Computed values

Calculations on gaseous SnF2I⁻ (singlet, anion of: difluoroiodotin) with ωB97X-D3(BJ) yield a distance between the central Sn atom and a coordinating F atom of 1.990 Å, a Sn–I distance of 2.832 Å, a F-Sn-F bond angle of 94 degrees and an angle F-Sn-I of 96 degrees.
With ωB97X-D3(BJ), we obtain for gaseous SnFCl3 (name: trichlorofluorotin) a Sn–F distance of 1.893 Å, a distance between the central Sn atom and a coordinating Cl atom of 2.268 Å, a Cl-Sn-Cl bond angle of 111 degrees, a θ_min(Cl–Sn–F) of 107 degrees and a largest chlorine–tin–fluorine bond angle of 108 degrees.